Cu2Al [I4/mmm]
functional: r²SCAN
lowest zone-center optical phonon frequency (negative if imaginary): 196.6 1/cm

ZnCd5STe5 [P3m1]
functional: GGA-PBEsol
lowest zone-center optical phonon frequency (negative if imaginary): 18.92 1/cm
directionally averaged lattice thermal conductivity κ_L at 300 K: 3.043 W/(m K)
κ_L perpendicular to c at 300 K: 3.261 W/(m K)
isotropic average of the lattice thermal conductivity tensor at 300 K in the absence of isotopic disorder: 3.079 W/(m K)

3R graphite (carbon)
functional: GFN1-xTB (tight binding)
lowest zone-center optical phonon frequency (negative if imaginary): 764.0 1/cm

In2Pt2Sr [I4/mmm]
functional: PET-OMat-S (machine-learned potential)
lowest zone-center optical phonon frequency (negative if imaginary): 73.12 1/cm

TiSr6O8 [Fm-3m]
functional: GGA-PBEsol
lowest zone-center optical phonon frequency (negative if imaginary): 70.87 1/cm
relative permittivity ε_r (electronic contribution, averaged over directions): 3.920
directionally averaged lattice thermal conductivity κ_L at 300 K: 3.795 W/(m K)
isotropic average of the lattice thermal conductivity tensor at 300 K in the absence of isotopic disorder: 3.804 W/(m K)
n_avg (long-wavelength limit, mean over directions): 1.980
Δn (n_e − n_o): 0.000

HfSr2S4 [Pbam]
functional: GGA-PBEsol
lowest zone-center optical phonon frequency (negative if imaginary): 20.91 1/cm

Zn8Mg [I4/mmm]
functional: r²SCAN
lowest zone-center optical phonon frequency (negative if imaginary): 65.13 1/cm

SnZn2Ti2 [Cmmm]
functional: GGA-PBEsol
lowest zone-center optical phonon frequency (negative if imaginary): 90.84 1/cm
λ_ep: 0.270
average distance an electron travels between collisions at 300 K: 4.094 nm

CaPdGa2Si [I4mm]
functional: HSE
lowest zone-center optical phonon frequency (negative if imaginary): 128.7 1/cm

Al3InP3Sb [Pmm2], under biaxial strain of +3% in the (001) plane, other dimensions fixed
functional: PET-OMAD-S (machine-learned potential)
lowest zone-center optical phonon frequency (negative if imaginary): 63.25 1/cm

Pd2Co3Fe [P2/m]
functional: GGA-PBEsol
lowest zone-center optical phonon frequency (negative if imaginary): 77.28 1/cm

Pb2Co [I4/mcm]
functional: SevenNet-0 (machine-learned potential)
lowest zone-center optical phonon frequency (negative if imaginary): 46.59 1/cm